Calculated properties

* Si₂TaTi (space group Cmmm, no. 65): PBEsol (remark: doubtful: it includes the strain energy of another functional's geometry) formation enthalpy -0.46 eV atom⁻¹